{"compound": "tungsten telluride (WTe2)", "system": "2D sheet, bilayer, one layer rotated by 180°, Te at the hollow site", "method": "DFT (PBEsol)", "E_vac − E_VBM [eV]": 4.71}
{"compound": "Sb2Se2Te", "system": "sheet, two layers, parallel, Se over Te", "method": "PBE+D3", "remark": "doubtful", "E_vac − E_VBM [eV]": 4.29}
{"compound": "BiSbSnTe4", "system": "2D sheet", "method": "PW91", "E_vac − E_VBM [eV]": 4.88}
{"compound": "cadmium chloride (CdCl2)", "system": "2D sheet, parallel-stacked bilayer, Cl on top of Cd", "method": "DFT (LDA)", "E_vac − E_VBM [eV]": 7.98}